Calculated properties

Within r2SCAN+rVV10, Mo5 cluster on freestanding monolayer MoS₂ with one in 16 top S atoms missing (lowest-energy isomer identified, without surface reaction) (remark: this method missed its lab check; each separated part has a vacancy of its own; rests on an intact structure that is metastable against reacting with the surface) is found to have an energy cost of splitting off one atom as an isolated adatom of 0.71 eV and an energy required to break up into separate 3- and 2-atom clusters on the surface of 1.16 eV. Within RPBE, Rh cluster with 5 atoms on Cu(100) (lowest-energy isomer identified, without surface reaction) (remark: the same calculation in r2SCAN+rVV10 missed its lab check; a larger cell may hold a lower, longer shape) is found to have an energy cost of splitting off one atom as an isolated adatom of 0.57 eV. a 6-atom Ag cluster on graphene (lowest form found, unreacted with the surface) was studied in rev-vdW-DF2 (remark: the same calculation in r2SCAN+rVV10 missed its lab check; the program warned about an electronic state), where its energy cost of splitting off one atom as an isolated adatom equals 2.26 eV. Within r2SCAN+rVV10, a 6-atom Ir cluster on the bare TiC(100) surface (lowest-energy isomer identified, without surface reaction) (remark: this method missed its lab check; a larger cell may hold a lower, longer shape; rests on an intact structure that is metastable against reacting with the surface) is found to have an energy cost of splitting off one atom as an isolated adatom of 2.05 eV. Within DFT-PBEsol, a 6-atom antimony cluster supported on bare β-Mo₂N(001) (lowest-energy isomer identified, without surface reaction) (remark: the same calculation in r2SCAN+rVV10 missed its lab check; a much lower form may have been missed) is found to have an energy cost of splitting off one atom as an isolated adatom of 0.80 eV. Within r2SCAN+rVV10, Sn cluster with 6 atoms on Ru(0001) (lowest-energy isomer identified, without surface reaction) (remark: this method missed its lab check; the program warned about an electronic state) is found to have an energy cost of splitting off one atom as an isolated adatom of 0.19 eV. a 5-atom Al cluster on bare cubic TaN(100), distorted (lowest form found, unreacted with the surface) was studied in r2SCAN+rVV10 (remark: this method missed its lab check; a larger cell may hold a lower, longer shape; the program warned about an electronic state; the slab's magnetism may be an artefact; a soft, vacancy-free slab, unlike the real crystal), where its energy cost of splitting off one atom as an isolated adatom equals 0.17 eV. a 6-atom Mo nucleus on F-covered α-Al₂O₃(0001) with an areal density of 15.3 bridging F atoms per nm² (lowest-energy isomer identified, without surface reaction) was studied in r2SCAN+rVV10 (remark: this method missed its lab check; rests on an intact structure that is metastable against reacting with the surface), where its energy cost of splitting off one atom as an isolated adatom equals 4.11 eV. 4-atom Ni cluster on α-SiO₂(101) (cristobalite) with a surface F density of 4.9 nm⁻² (lowest-energy isomer identified, without surface reaction) was studied in DFT-PBEsol (remark: the same calculation in r2SCAN+rVV10 missed its lab check; an atom lies within the surface; includes the cost of raising sunken adatoms to the surface; rests on an intact structure that is metastable against reacting with the surface), where its energy cost of splitting off one atom as an isolated adatom equals 2.14 eV. a 6-atom W cluster on the bare GaN(10-10) surface (lowest-energy isomer identified, without surface reaction) was studied in r2SCAN+rVV10 (remark: this method missed its lab check; a larger cell may hold a lower, longer shape; rests on an intact structure that is metastable against reacting with the surface; the program warned about an electronic state; the flat form isn't level), where its energy cost of splitting off one atom as an isolated adatom equals 2.58 eV. Within RPBE, 5-atom Ta cluster on the TiN(111) surface terminated with a monolayer of O substituting for the next N layer (lowest-energy isomer identified, without surface reaction) (remark: the same calculation in r2SCAN+rVV10 missed its lab check; a much lower form may have been missed; a larger cell may hold a lower, longer shape; rests on an intact structure that is metastable against reacting with the surface; a cluster reacted with the surface in this method; an idealized termination; the flat form isn't level) is found to have an energy cost of splitting off one atom as an isolated adatom of 0.90 eV. Within DFT-PBEsol, a 6-atom silver nucleus on the surface of monolayer WSe₂ (lowest-energy isomer identified, without surface reaction) (remark: the same calculation in r2SCAN+rVV10 missed its lab check; the program warned about an electronic state) is found to have an energy cost of splitting off one atom as an isolated adatom of 2.10 eV. Within rev-vdW-DF2, Al_6 on clean Ge(100)-p(2×2) with buckled dimers (lowest-energy isomer identified, without surface reaction) (remark: the same calculation in r2SCAN+rVV10 missed its lab check; may include a change of the surface itself; a larger cell may hold a lower, longer shape; rests on an intact structure that is metastable against reacting with the surface; the flat form isn't level) is found to have an energy cost of splitting off one atom as an isolated adatom of 0.12 eV. Ag_5 on H-terminated Si(100)-(2×1), one H per dimer atom (lowest-energy isomer identified, without surface reaction) was studied in rev-vdW-DF2 (remark: the same calculation in r2SCAN+rVV10 missed its lab check; rests on an intact structure that is metastable against reacting with the surface), where its energy cost of splitting off one atom as an isolated adatom equals 0.70 eV. Ru5 cluster adsorbed on the bare WC(0001) surface with W termination (lowest-energy isomer identified, without surface reaction) was studied in DFT-PBEsol (remark: the same calculation in r2SCAN+rVV10 missed its lab check; a larger cell may hold a lower, longer shape), where its energy cost of splitting off one atom as an isolated adatom equals 0.80 eV. W cluster with 6 atoms on Rh(111) (lowest-energy isomer identified, without surface reaction) was studied in RPBE (remark: the same calculation in r2SCAN+rVV10 missed its lab check; a larger cell may hold a lower, longer shape; rests on an intact structure that is metastable against reacting with the surface), where its energy cost of splitting off one atom as an isolated adatom equals 0.64 eV. Within RPBE, a 4-atom Mo cluster on the bare NiAl(110) surface (lowest-energy isomer identified, without surface reaction) (remark: the same calculation in r2SCAN+rVV10 missed its lab check; rests on an intact structure that is metastable against reacting with the surface) is found to have an energy cost of splitting off one atom as an isolated adatom of 2.54 eV. a 5-atom Mo cluster on Ti(0001) (lowest form found, unreacted with the surface) was studied in DFT-PBEsol (remark: the same calculation in r2SCAN+rVV10 missed its lab check; includes a change of the slab's own moment; rests on an intact structure that is metastable against reacting with the surface; the program warned about an electronic state; the slab's magnetism may be an artefact), where its energy cost of splitting off one atom as an isolated adatom equals 0.77 eV. Within r2SCAN+rVV10, a 3-atom tantalum nucleus on the surface of monolayer WS₂ (lowest-energy isomer identified, without surface reaction) (remark: this method missed its lab check; a much lower form may have been missed; rests on an intact structure that is metastable against reacting with the surface) is found to have an energy cost of splitting off one atom as an isolated adatom of 4.73 eV. Within r2SCAN+rVV10, Ir_4 supported on β-Si₃N₄ (10-10) with 4.5 NH₂ per nm² and 4.5 NH per nm² (lowest-energy isomer identified, without surface reaction) (remark: this method missed its lab check; an atom lies within the surface; may include a change of the surface itself; a lower flat form between the capping groups may have been missed; rests on an intact structure that is metastable against reacting with the surface) is found to have an energy cost of splitting off one atom as an isolated adatom of 2.86 eV. Within RPBE, a supported molybdenum cluster of 6 atoms on uncovered CoSi₂(111) (Si-Co-Si trilayer-terminated) (lowest-energy isomer identified, without surface reaction) (remark: the same calculation in r2SCAN+rVV10 missed its lab check; a larger cell may hold a lower, longer shape; rests on an intact structure that is metastable against reacting with the surface) is found to have an energy cost of splitting off one atom as an isolated adatom of -0.56 eV. Within DFT-PBEsol, a 4-atom rhodium nucleus on the surface of monolayer MoSe₂ (lowest-energy isomer identified, without surface reaction) (remark: the same calculation in r2SCAN+rVV10 missed its lab check; rests on an intact structure that is metastable against reacting with the surface) is found to have an energy cost of splitting off one atom as an isolated adatom of 1.38 eV and an energy required to break up into separate 2- and 2-atom clusters on the surface of 1.68 eV. Ta_5/1T-HfS₂ (monolayer) (lowest-energy isomer identified, without surface reaction) was studied in r2SCAN+rVV10 (remark: this method missed its lab check; rests on an intact structure that is metastable against reacting with the surface; the program warned about an electronic state), where its energy cost of splitting off one atom as an isolated adatom equals 1.52 eV. Al cluster with 6 atoms on Ir(111) (lowest-energy isomer identified, without surface reaction) was studied in r2SCAN+rVV10 (remark: this method missed its lab check; a larger cell may hold a lower, longer shape), where its energy cost of splitting off one atom as an isolated adatom equals 0.53 eV.